DFT results

Within r2SCAN, triclinic Rb2B4O5(OH)4·H2O [P-1, #2] is found to have a hole effective mass at 7° from [011] of 20 m_e, a hole effective mass at 9° from [11−1] of 38 m_e and a hole effective mass at 21° from [1−11] of 50 m_e.